Calculated properties

1. ZnGaInO4 [#160]: GGA-PBEsol unit-cell parameter a 3.315 Å, unit-cell edge length c 25.75 Å, density ρ 6.382 g/cc, average nearest-neighbour interatomic distance 1.982 Å, smallest first-neighbour distance of oxygen 1.914 Å, d_max from O to its first coordination shell 2.194 Å; vs experimental value: ZnGaInO4 (amorphous): density 5.9 g/cm³ (film, X-ray reflectivity)
2. LiSbF2Br2 [P4mm]: revPBE+D3(BJ) calculated band-gap energy 1.0 eV
3. ZnCo2S4 [Fd-3m], -1.2% biaxial strain in the (110) plane: PET-OMAD-S (machine-learned potential) mean atomic volume 15 A^3/atom
4. CdIn2F4 [#139]: CHGNet 0.3.0 (machine-learned potential) mean atomic volume 19 A^3/atom
5. Hf2SrBaO6 [#123]: r²SCAN polycrystalline shear modulus in the Voigt-Reuss-Hill approximation 110.0 GPa, Young's modulus (Voigt–Reuss–Hill average) 273.6 GPa, polycrystalline Poisson's ratio ν (Hill average) 0.244, aggregate compressional wave velocity VP 6.384 km/s, isotropic aggregate VS 3.716 km/s
6. Zn6S2Se3Te [P3m1]: Stillinger-Weber (force field) polycrystalline shear modulus in the Voigt-Reuss-Hill approximation 33.97 GPa, Young's modulus (Voigt–Reuss–Hill average) 90.23 GPa, elastic modulus C11 147.0 GPa, elastic modulus C12 71.71 GPa, elastic modulus C13 57.46 GPa, elastic modulus C33 125.5 GPa
7. GaInSe2, nanosheet: GGA-PBEsol (remark: doubtful) ionization energy 6.1 eV
8. SnGeSi2O8 [Cmm2]: SevenNet-l3i5 (machine-learned potential) (remark: without LO-TO splitting) maximum zone-center phonon frequency (no LO-TO splitting) 843 cm⁻¹
9. CuAgRh [#156]: PET-OMat-S (machine-learned potential) (remark: without LO-TO splitting) maximum zone-center phonon frequency (no LO-TO splitting) 219 cm⁻¹
10. monoclinic NaOH, biaxial ε∥ = -2%, (001) plane: PBE+D4 effective mass of electrons 0.48 m₀
11. AgP2BiS6, sheet, on the lattice of AgP2BiSe6: HSE06+D3(BJ) (remark: doubtful: a control may not isolate what it is meant to, or may not be quite as described) calculated min. direct gap 3.137 eV
12. ZrHfN2 [#187], biaxial ε∥ = +0.8%, (0001) plane: GGA-PBE N(E) within ~0.2 eV of EF 0.247 states/eV per atom
13. Hg2Cd2Cl3I5 [#25]: PET-OMAD-S+D3(BJ) (machine-learned potential) (remark: doubtful: it relaxed to a cell whose proportions differ from the given one's by over 8%) formation energy from the elements -0.8 eV/atom
14. Sn2InN [#194]: PET-OMAD-S (machine-learned potential) mean atomic volume 20 A^3/atom
15. Ti3PbSr2O9 [#123], +1% (001) biaxial strain, out-of-plane dimension fixed: GGA-PBE total energy per atom referenced to zero strain 2.704 meV/atom, average in-plane stress (tensile positive) 3.822 GPa
16. InAlAsBi [#6]: PBE+D3 (remark: doubtful: it includes the strain energy of another functional's geometry) formation energy from the elements -0.1 eV/atom
17. TaFeO2S2 [#10]: LAK N(E) within ~0.4 eV of EF 0.271 states/eV per atom, highest spin moment of any atom 3.624 μ_B
18. NaCl-type AlAs: GFN1-xTB (tight binding) polycrystalline shear modulus in the Voigt-Reuss-Hill approximation 37.22 GPa, Young's modulus (Voigt–Reuss–Hill average) 98.27 GPa, elastic modulus C11 208.2 GPa, elastic modulus C12 32.52 GPa, elastic modulus C44 19.12 GPa, polycrystalline Poisson's ratio ν (Hill average) 0.320; vs experimental value: AlAs (F-43m): shear modulus 44 GPa, Young's modulus 116 GPa; AlAs (zincblende, F-43m): Poisson's ratio 0.3
19. BaSrHfTiO6 [Pmm2]: GW (G0W0 from PBE) calculated min. direct gap 4.389 eV
20. Al4Se3S [P3m1]: PET-OMAD-S+D3(BJ) (machine-learned potential) elastic modulus C44 14.51 GPa
21. TiZrSn2O6 [#99]: GW (G0W0 from PBE) (remark: doubtful: the step to a band edge, which was taken from another method's bands, may not hold here) calculated band-gap energy 2.9 eV
22. RuNbS4 [#14], P = 5 GPa: GGA-PBE unit-cell parameter a 5.935 Å, cell parameter along the b axis 5.722 Å, unit-cell edge length c 5.777 Å, density ρ 5.455 g/cc, average nearest-neighbour interatomic distance 2.355 Å, ⟨d⟩ from the Nb site to its 6 NNs 2.454 Å
23. Y2RhZn [P4/mmm], -1.5% biaxial strain in the (001) plane: MACE-MPA-0 (machine-learned potential) lowest optical phonon frequency at Γ (imaginary shown as negative) 83.35 cm⁻¹
24. Ga2NAs [#156], cell parameters taken from Ga2NP: GGA-PBE N(E) within ~0.2 eV of EF 0.118 states/eV per atom
25. AlGa2InS6 [#146]: MACE-MPA-0 (machine-learned potential) polycrystalline shear modulus in the Voigt-Reuss-Hill approximation 21.01 GPa, Young's modulus (Voigt–Reuss–Hill average) 57.91 GPa, elastic modulus C11 129.0 GPa, elastic modulus C12 76.27 GPa, elastic modulus C13 44.02 GPa, elastic modulus C33 128.6 GPa
26. MnCrGa2 [Fm-3m], +2.25% shear strain between [110] and [001]: GGA-PBE N(E) within ~0.2 eV of EF 0.542 states/eV per atom, ⟨vF⟩ 3.746 10⁵ m/s, spin polarization around the Fermi energy -52.90 %, highest spin moment of any atom 2.625 μ_B
27. HfTiO4 [P21212]: r²SCAN (remark: doubtful) effective mass of electrons 4.20 m₀
28. alpha-AlNaO2, -0.5% strain applied along the [1-100] axis: GGA-PBE unit-cell edge length c 16.09 Å, density ρ 3.498 g/cc, average nearest-neighbour interatomic distance 2.051 Å, smallest first-neighbour distance of aluminum 1.947 Å, d_max from Al to its first coordination shell 1.957 Å, mean strain normal to the load axis 0.098 %; vs experimental value: AlNaO2 (α-NaFeO2 type, R-3m): a = 2.868, c = 15.88 Å (high-pressure form, synthesised at 110 kbar and 900 C), density 3.61 g/cm³ (high-pressure form, synthesised at 110 kbar and 900 C)
29. InScO3 [#8]: DFT-LDA hole eff. mass (directional harmonic avg.) 2.634 m₀
30. RuRhAl2 [Fm-3m]: GGA-PBE mean atomic volume 13 A^3/atom
31. Zr2VN3 [#139]: GGA-PBE orientationally averaged ρλ figure of merit 10.53 10⁻¹⁶ Ω m², basal-plane ρλ 8.049 10⁻¹⁶ Ω m², ρλ along the c-axis 27.36 10⁻¹⁶ Ω m²
32. NiFeRb2F6 [#160]: PBE+U formation energy from the elements -2.7 eV/atom